DFT results

4H-SiC (space group P6₃mc, #186), substitutional mercury impurity at the silicon site (HgSi), 4H polytype, charge state 0, S = 1, hexagonal Si site, approximately Cs symmetry
functional: r2SCAN on HSE06 geometries
spin population summed over all C atoms: 1.70 electrons
spin population summed over all Hg atoms: 0.20 electrons
spin population summed over all Si atoms: 0.10 electrons

diamond (C), selenium on a lattice site (SeC), q = -1, S = 1/2, approximate Cs symmetry
functional: HSE06 hybrid DFT
remark: this charge is never the stable one; probably depends on the cell's size
spin population summed over all C atoms: 0.79 electrons
spin population summed over all Se atoms: 0.21 electrons